formula  space group  case  method  remark  common logarithm of the equilibrium He-to-host atom ratio in solid solution at 100 °C  common logarithm of the equilibrium He-to-host atom ratio in solid solution at 400 °C  common logarithm of the equilibrium He-to-host atom ratio in solid solution at 800 °C
Ta (tantalum metal)  P4_2/mnm, #136  He trapped at a vacancy, the lowest of the inequivalent Ta sites, vacancies in equilibrium, under 1 bar of He, if no compound forms  r2SCAN+rVV10 on rescaled r2SCAN geometries  not checked against measurements  -73.7  -43.6  -29.7